Simulation summary

CuCrF5 in C2/m by r2SCAN+U -> mean Bader effective charge Q_B of Cu 1.47 e, mean Bader effective charge Q_B of Cr 2.11 e, mean Bader effective charge Q_B of F -0.72 e
Ag6RhBr12 in R-3 by r2SCAN+rVV10 -> mean Bader effective charge Q_B of Ag 0.60 e, mean Bader effective charge Q_B of Rh 0.74 e, mean Bader effective charge Q_B of Br -0.36 e
RaMnF4 in Cmc21 by r2SCAN+U -> mean Bader effective charge Q_B of Ra 1.78 e, mean Bader effective charge Q_B of Mn 1.63 e, mean Bader effective charge Q_B of F -0.85 e
Tl5CeSe4 in C2/m by r2SCAN+rVV10 -> mean Bader effective charge Q_B of Tl 0.46 e, mean Bader effective charge Q_B of Ce 1.80 e, mean Bader effective charge Q_B of Se -1.02 e
Ca4YAg5 in P4/mmm by DFT-r2SCAN -> mean Bader effective charge Q_B of Ca 1.34 e, mean Bader effective charge Q_B of Y 1.60 e, mean Bader effective charge Q_B of Ag -1.39 e
SrMgAuGa2 in Imm2 by DFT-r2SCAN -> mean Bader effective charge Q_B of Sr 1.39 e, mean Bader effective charge Q_B of Mg 1.49 e, mean Bader effective charge Q_B of Au -1.63 e, mean Bader effective charge Q_B of Ga -0.63 e
Ni2Cu2Zn3 in Cmmm by DFT-r2SCAN -> mean Bader effective charge Q_B of Ni -0.22 e, mean Bader effective charge Q_B of Cu -0.11 e, mean Bader effective charge Q_B of Zn 0.22 e
YCrMnSi2 in I-4m2 by DFT-r2SCAN -> mean Bader effective charge Q_B of Y 1.69 e, mean Bader effective charge Q_B of Cr 0.46 e, mean Bader effective charge Q_B of Mn 0.26 e, mean Bader effective charge Q_B of Si -1.21 e
TiVTe4 in C2/m by r2SCAN+rVV10 -> mean Bader effective charge Q_B of Ti 1.47 e, mean Bader effective charge Q_B of V 1.15 e, mean Bader effective charge Q_B of Te -0.65 e
MgPdIn4 in I4/mcm by DFT-r2SCAN -> mean Bader effective charge Q_B of Mg 1.52 e, mean Bader effective charge Q_B of Pd -1.27 e, mean Bader effective charge Q_B of In -0.06 e
Cs2NaAsO4 in P21/m by DFT-r2SCAN -> mean Bader effective charge Q_B of Cs 0.86 e, mean Bader effective charge Q_B of Na 0.89 e, mean Bader effective charge Q_B of As 2.74 e, mean Bader effective charge Q_B of O -1.33 e
FeAlAm3S7 in P63 by DFT-r2SCAN -> mean Bader effective charge Q_B of Fe 1.21 e, mean Bader effective charge Q_B of Al 2.35 e, mean Bader effective charge Q_B of Am 1.76 e, mean Bader effective charge Q_B of S -1.26 e
Ca7TiN6 in Ibam by DFT-r2SCAN -> mean Bader effective charge Q_B of Ca 1.41 e, mean Bader effective charge Q_B of Ti 1.90 e, mean Bader effective charge Q_B of N -1.96 e
Dy4O4(BO3)Cl in P21/c by DFT-r2SCAN -> mean Bader effective charge Q_B of Dy 2.20 e, mean Bader effective charge Q_B of B 2.41 e, mean Bader effective charge Q_B of O -1.49 e, mean Bader effective charge Q_B of Cl -0.80 e
Sc3Cu2Ga in P4/mmm by DFT-r2SCAN -> mean Bader effective charge Q_B of Sc 1.47 e, mean Bader effective charge Q_B of Cu -1.50 e, mean Bader effective charge Q_B of Ga -1.43 e
HgAtF in P-1 by r2SCAN+rVV10 -> mean Bader effective charge Q_B of Hg 0.80 e, mean Bader effective charge Q_B of At -0.09 e, mean Bader effective charge Q_B of F -0.71 e
C10H11N3OS in P-1 by r2SCAN+rVV10 -> mean Bader effective charge Q_B of C 0.32 e, mean Bader effective charge Q_B of H 0.05 e, mean Bader effective charge Q_B of O -0.77 e, mean Bader effective charge Q_B of N -1.05 e, mean Bader effective charge Q_B of S 0.12 e
Heusler Ru2TiAl by DFT-r2SCAN -> mean Bader effective charge Q_B of Ru -1.67 e, mean Bader effective charge Q_B of Ti 1.47 e, mean Bader effective charge Q_B of Al 1.86 e
Ni2VTeSe2 in P21/m by r2SCAN+rVV10 -> mean Bader effective charge Q_B of Ni 0.05 e, mean Bader effective charge Q_B of V 1.27 e, mean Bader effective charge Q_B of Te -0.14 e, mean Bader effective charge Q_B of Se -0.61 e
Nb2Fe5SiB2 in P4/mbm by DFT-r2SCAN -> mean Bader effective charge Q_B of Nb 1.28 e, mean Bader effective charge Q_B of Fe -0.24 e, mean Bader effective charge Q_B of Si 0.09 e, mean Bader effective charge Q_B of B -0.72 e
MgSnTeO6 in P-31c by DFT-r2SCAN -> mean Bader effective charge Q_B of Mg 1.79 e, mean Bader effective charge Q_B of Sn 2.57 e, mean Bader effective charge Q_B of Te 3.42 e, mean Bader effective charge Q_B of O -1.30 e
K3Ta3Si2O13 in P-62m by DFT-r2SCAN -> mean Bader effective charge Q_B of K 0.87 e, mean Bader effective charge Q_B of Ta 3.10 e, mean Bader effective charge Q_B of Si 3.33 e, mean Bader effective charge Q_B of O -1.43 e
C14H14CdN2O5S2 in C2/c by r2SCAN+rVV10 -> mean Bader effective charge Q_B of N -1.33 e, mean Bader effective charge Q_B of H 0.17 e, mean Bader effective charge Q_B of Cd 1.36 e, mean Bader effective charge Q_B of C 0.35 e, mean Bader effective charge Q_B of O -1.27 e, mean Bader effective charge Q_B of S 0.18 e
CsCd4As3 in P4/mmm by r2SCAN+rVV10 -> mean Bader effective charge Q_B of Cs 0.77 e, mean Bader effective charge Q_B of Cd 0.50 e, mean Bader effective charge Q_B of As -0.92 e